Calculated properties

We ran DFT-r2SCAN on CuAu₈Ge₂ (C2/m) and found that its CIELAB lightness L* is 85, its CIE 1976 a* coordinate is 1, its b* value is 5 and its chroma C* is 5.
We ran DFT-r2SCAN on BaPdGeSi₂ (I4mm) and found that its CIELAB lightness L* is 74, its CIE 1976 a* coordinate is 0.00, its b* value is -4 and its chroma C* is 4.
When Ti2MoSn (Cmcm) is calculated with DFT-r2SCAN, the CIELAB lightness L* is 78, the CIE 1976 a* coordinate is -1, the b* value is 2 and the chroma C* is 2.
When Te (R-3m) is calculated with r²SCAN+rVV10, the CIELAB lightness L* is 99, the CIE 1976 a* coordinate is 0.00, the b* value is 0.00 and the chroma C* is 0.00.
When InAlSn (F-43m) is calculated with DFT-r2SCAN, the CIELAB lightness L* is 94, the CIE 1976 a* coordinate is -3, the b* value is 17 and the chroma C* is 17.
When La2RhCu3Ge4 (P-4m2) is calculated with DFT-r2SCAN, the CIELAB lightness L* is 78, the CIE 1976 a* coordinate is -2, the b* value is 4 and the chroma C* is 4.
When Ti4AlC2P (P-6m2) is calculated with DFT-r2SCAN, the CIELAB lightness L* is 74, the CIE 1976 a* coordinate is 2, the b* value is -1 and the chroma C* is 2.
When AuSnSb2 (Cmmm) is calculated with r²SCAN+rVV10, the CIELAB lightness L* is 95, the CIE 1976 a* coordinate is 0.00, the b* value is 1 and the chroma C* is 1.
When VRhZn (P4/nmm) is calculated with DFT-r2SCAN, the CIELAB lightness L* is 82, the CIE 1976 a* coordinate is 1, the b* value is 1 and the chroma C* is 1.
We ran r²SCAN+U on m = 4 monophosphate tungsten bronze W₂O₄(PO₄) and found that its CIELAB lightness L* is 46, its CIE 1976 a* coordinate is -12, its b* value is 22 and its chroma C* is 25.
When Pd5Cu6Au (Cmmm) is calculated with DFT-r2SCAN, the CIELAB lightness L* is 82, the CIE 1976 a* coordinate is 0.00, the b* value is 5 and the chroma C* is 5.
We ran DFT-r2SCAN on CoAl₆Ge₂ (P-62m) and found that its CIELAB lightness L* is 83, its CIE 1976 a* coordinate is 0.00, its b* value is -1 and its chroma C* is 1.
When ZrNbN₂ (Pbcm) is calculated with DFT-r2SCAN, the CIELAB lightness L* is 68, the CIE 1976 a* coordinate is -2, the b* value is -3 and the chroma C* is 4.
When LaRhPdSb₂ (P4/nmm) is calculated with DFT-r2SCAN, the CIELAB lightness L* is 70, the CIE 1976 a* coordinate is -4, the b* value is 2 and the chroma C* is 4.
We ran DFT-r2SCAN on Mg9Si5 (R-3c) and found that its CIELAB lightness L* is 83, its CIE 1976 a* coordinate is 0.00, its b* value is -4 and its chroma C* is 4.
We ran DFT-r2SCAN on Zr₂TiIr₂ (Immm) and found that its CIELAB lightness L* is 79, its CIE 1976 a* coordinate is -3, its b* value is 2 and its chroma C* is 3.
When Y₄RhTe₂Se (P2/m) is calculated with r²SCAN+rVV10, the CIELAB lightness L* is 64, the CIE 1976 a* coordinate is -3, the b* value is -3 and the chroma C* is 4.
We ran DFT-r2SCAN on CaMgZn (Pbcm) and found that its CIELAB lightness L* is 90, its CIE 1976 a* coordinate is -1, its b* value is 1 and its chroma C* is 2.
We ran DFT-r2SCAN on SmCo₄B (P6/mmm) and found that its CIELAB lightness L* is 80, its CIE 1976 a* coordinate is 1, its b* value is 3 and its chroma C* is 3.
When MnCoIr2 (I-4m2) is calculated with DFT-r2SCAN, the CIELAB lightness L* is 83, the CIE 1976 a* coordinate is 1, the b* value is -2 and the chroma C* is 2.
We ran DFT-r2SCAN on TiRh₂Cu (P4/mmm) and found that its CIELAB lightness L* is 85, its CIE 1976 a* coordinate is -1, its b* value is -3 and its chroma C* is 3.
We ran DFT-r2SCAN on Y₃Au₄Ge₂ (C2/m) and found that its CIELAB lightness L* is 78, its CIE 1976 a* coordinate is 0.00, its b* value is 10 and its chroma C* is 10.
When AgAu₂Sn₈ (C2/m) is calculated with DFT-r2SCAN, the CIELAB lightness L* is 91, the CIE 1976 a* coordinate is 0.00, the b* value is 0.00 and the chroma C* is 0.00.
We ran DFT-r2SCAN on Sr₂Pd₆As₃ (P-62m) and found that its CIELAB lightness L* is 77, its CIE 1976 a* coordinate is 2, its b* value is 0.00 and its chroma C* is 2.